At the r2SCAN meta-GGA level, orthorhombic LaAu [#63] (-0.5% biaxial strain in the (001) plane) shows a density of states within about 0.2 eV of the Fermi level of 0.673 states/eV per atom, a mean Fermi velocity of 4.779 10⁵ m/s, an energy relative to the unstrained cell of 0.313 meV/atom and a mean in-plane stress, positive in tension of -0.405 GPa.